First-principles data

Q: What does r2SCAN meta-GGA give for Ca3Pd9B2Bi (#164)?
A: The n(Bi 6p) per atom summed over filled states is 3.9 and the mean energy of the filled bismuth 6p states measured from the Fermi level is -2.99 eV.

Task: estimate the r2SCAN+U result for FrZnVF6 (#74).
Answer: n(Zn 3d) per atom summed over filled states 10, occupied Zn 3d band center relative to the valence band maximum -4.67 eV, n(V 3d) per atom summed over filled states 2.9, occupied V 3d band center relative to the valence band maximum -2.26 eV, n(F 2p) per atom summed over filled states 5.7 and occupied F 2p band center relative to the valence band maximum -4.72 eV

Task: estimate the r2SCAN+rVV10 result for InSn(BF4)F2 (#5).
Answer: n(In 5s) per atom summed over filled states 1.8, occupied In 5s band center relative to the valence band maximum -1.38 eV, n(In 5p) per atom summed over filled states 0.5, occupied In 5p band center relative to the valence band maximum -3.06 eV, n(Sn 5s) per atom summed over filled states 1.7 and occupied Sn 5s band center relative to the valence band maximum -3.77 eV

Q: What does r2SCAN+rVV10 give for C14H12MnN2O6 (#14)?
A: The n(C 2p) per atom summed over filled states is 2.6, the occupied C 2p band center relative to the valence band maximum is -5.71 eV, the n(O 2p) per atom summed over filled states is 4.8 and the occupied O 2p band center relative to the valence band maximum is -5.19 eV.

Task: estimate the r2SCAN+rVV10 result for CsTlGeBr2Cl2 (#107).
Answer: n(Cs 5p) per atom summed over filled states 6.0, occupied Cs 5p band center relative to the valence band maximum -8.03 eV, n(Tl 6s) per atom summed over filled states 2.0, occupied Tl 6s band center relative to the valence band maximum -4.84 eV, n(Tl 6p) per atom summed over filled states 0.7 and n(Ge 4s) per atom summed over filled states 1.9

Task: estimate the r2SCAN meta-GGA result for Fe4Ni15Si (P4/mmm).
Answer: n(Fe 3d) per atom summed over filled states 6.6, mean energy of the filled iron 3d states measured from the Fermi level -3.85 eV, n(Ni 3d) per atom summed over filled states 8.8, mean energy of the filled nickel 3d states measured from the Fermi level -2.47 eV, n(Si 3p) per atom summed over filled states 3.1 and mean energy of the filled silicon 3p states measured from the Fermi level -5.16 eV

Q: What does r2SCAN meta-GGA give for CaScPt2Ga4 (Amm2)?
A: The n(Ga 4p) per atom summed over filled states is 2.4 and the mean energy of the filled gallium 4p states measured from the Fermi level is -3.23 eV.

Q: What does r2SCAN meta-GGA give for Mg5Rh2AgBi2 (P4/mbm)?
A: The n(Bi 6p) per atom summed over filled states is 3.8 and the mean energy of the filled bismuth 6p states measured from the Fermi level is -3.18 eV.